Computed values

Calculations on olivine-type sodium lutetium germanate with DFT-r2SCAN yield a conduction-band Fröhlich electron–phonon coupling constant of 1.96, a polaron binding energy for electrons of 127 meV, an effective mass of the electron polaron of 0.61 m0, a Fröhlich electron-phonon coupling parameter for holes of 6.95 and an effective LO phonon energy ħω_LO of 63 meV.
Calculations on Ca2SnGeN4 in Pmn2_1, orthorhombic with DFT-r2SCAN yield a conduction-band Fröhlich electron–phonon coupling constant of 0.596, a polaron binding energy for electrons of 43 meV, an effective mass of the electron polaron of 0.24 m0 and an effective LO phonon energy ħω_LO of 71 meV.
Calculations on dimagnesium silicate in Cmc2_1, orthorhombic with DFT-r2SCAN yield a conduction-band Fröhlich electron–phonon coupling constant of 2.05, a polaron binding energy for electrons of 183 meV, an effective mass of the electron polaron of 0.58 m0 and an effective LO phonon energy ħω_LO of 87 meV.
With DFT-r2SCAN, we obtain for OsAl2 in I4/mmm a conduction-band Fröhlich electron–phonon coupling constant of 0.449, a polaron binding energy for electrons of 20 meV, an effective mass of the electron polaron of 0.71 m0, a Fröhlich electron-phonon coupling parameter for holes of 0.280, a polaron binding energy E_p (holes) of 13 meV and a polaron-renormalized hole effective mass of 0.24 m0.
With DFT-r2SCAN, we obtain for RbK2TbV2O8 in P-3m1, trigonal a conduction-band Fröhlich electron–phonon coupling constant of 5.02, a polaron binding energy for electrons of 245 meV, an effective mass of the electron polaron of 7.0 m0, a Fröhlich electron-phonon coupling parameter for holes of 7.80 and an effective LO phonon energy ħω_LO of 45 meV.
With r2SCAN+rVV10 and r2SCAN, we obtain for CsTmZnSe3 in Cmcm, orthorhombic a conduction-band Fröhlich electron–phonon coupling constant of 2.07, a polaron binding energy for electrons of 45 meV, an effective mass of the electron polaron of 0.89 m0, a Fröhlich electron-phonon coupling parameter for holes of 2.22, a polaron binding energy E_p (holes) of 48 meV and a polaron-renormalized hole effective mass of 1.1 m0.
With DFT-r2SCAN, we obtain for strontium tin oxide in R-3c, rhombohedral a conduction-band Fröhlich electron–phonon coupling constant of 1.90, a polaron binding energy for electrons of 108 meV, an effective mass of the electron polaron of 0.49 m0, a Fröhlich electron-phonon coupling parameter for holes of 4.47, a polaron binding energy E_p (holes) of 264 meV and an effective LO phonon energy ħω_LO of 55 meV.
With DFT-r2SCAN, we obtain for rock-salt baria a conduction-band Fröhlich electron–phonon coupling constant of 2.92, a polaron binding energy for electrons of 152 meV, an effective mass of the electron polaron of 0.99 m0, a Fröhlich electron-phonon coupling parameter for holes of 4.78, a polaron binding energy E_p (holes) of 257 meV and an effective LO phonon energy ħω_LO of 50 meV.